Computed values

Crystal  Space group  System  Theory  Cleavage energy [J/m²]
monoclinic Tl5InS4 (thallium indium sulfide)  C2/m, no. 12  freestanding sheet, number of layers: 1  rev-vdW-DF2  0.37
tetragonal Ta3Te2 (tantalum telluride)  I4/mmm, no. 139  freestanding sheet, 2L  rVV10  0.58